Computed values

Task: estimate the PBEsol result for AlWTaTi (P4mm, no. 99).
Answer: volume per atom 16 Å³ per atom

Q: What does PBEsol give for Al2GaIn3N6 (P3m1, no. 156) (-1.2% equibiaxial strain in (0001)) (remark: without LO-TO splitting)?
A: The top zone-centre optical mode is 790 cm⁻¹.

Task: estimate the HSE06 result for Rb4TeSe (P4/mmm).
Answer: volume per atom 48 Å³ per atom

Q: What does optB88-vdW give for InHfSeS (R3m, no. 160)?
A: The volume per atom is 25 Å³ per atom.